With v2-sregTM, we obtain for Au at the Nb position (AuNb) in cubic InNb₃ (Pm3̄n) (substitution level 1/24) a density of states within about 0.4 eV of the Fermi level of 1.076 states/eV per atom. With PET-OMAD-S (machine-learned potential), we obtain for a neutral Nb monovacancy (VNb) (site 1 of 2) in monoclinic TiNb₂Ta₄C₇ (Cm) (supercell size: 42 atoms, reference: pure elements) a defect formation energy of 4.37 eV. With r2SCAN+SOC, we obtain for LaYInGa (F-43m) a volume of 26.8 Å³ per atom. Calculations on the cubic ZnCoRhTi (110) surface (F4̄3m) (6.2 Å thick film) with PBEsol yield a surface energy of 2.31 J/m². With BLYP, we obtain for a neutral F monovacancy (VF) (2-fold site) in tetragonal Pb₂CsF₅ (I4/mmm) (calculated in a cell of 32 atoms) a calculated widest gap near the Fermi level of 1.743 eV and a calculated gap between filled and empty levels of 0.339 eV. With HISS, we obtain for the orthorhombic Ni₃Fr₂Te₄ (110) surface (Fmmm) (5.7 Å thick film) (remark: doubtful: it includes the strain energy of another functional's geometry) a surface energy of 0.56 J/m². With vdW-DF3-opt1, we obtain for BaHfAu2Ga2 (P-6m2) (remark: doubtful: it includes the strain energy of another functional's geometry) an energy of formation of -0.62 eV per atom. With HISS, we obtain for a (100) slab of SnPd₂Ca (~8 Å thick, indexed on the ordered crystal's axes, outermost Sn replaced by Pb) a calculated band gap of 0.00 eV. With MEAM (force field), we obtain for PtCu4 (I4/m) an elastic constant C44 of 70.99 GPa, a Poisson's ratio (Hill average) of 0.370, a longitudinal speed of sound in a polycrystal of 4.249 km/s, a transverse speed of sound in a polycrystal of 1.931 km/s and an elastic Debye temperature of 279.3 K. Calculations on the (010) surface of Nb2WRuO8 (Cmmm) (6.9 Å film) with r2SCAN+rVV10 yield a density of states within about 0.2 eV of the Fermi level of 0.489 states/eV per atom. With LDA, we obtain for a (001) slab of CrW (around 12 angstroms thick, outermost tungsten swapped out for vanadium) a work function of 3.87 eV. Calculations on the tetragonal zirconium orthogermanate (110) surface (I4₁/amd) (4.7 Å thick film) with AM05 yield an electron affinity of 4.08 eV. Calculations on a 2D sheet of monoclinic Nb₂TiSnS₈ (C2) (2 ML) with HSE06+D3(BJ) (remark: doubtful) yield a calculated band gap of 0.70 eV. With PBEsol, we obtain for rhombohedral BiLa₂S (R3̄m) a density of states within about 0.4 eV of the Fermi level of 0.463 states/eV per atom. With r2SCAN, we obtain for a 2D sheet of Ge₂Te₃ a density of states within about 0.4 eV of the Fermi level of 0.420 states/eV per atom. With r2SCAN+D3(BJ), we obtain for a sheet of In3GaSe3S (Pm) (1 layer) a mean distance to the nearest neighbour of 2.535 Å, a height between the outermost atoms of 5.457 Å, a lattice constant a of 3.911 Å and a lattice constant b of 13.53 Å.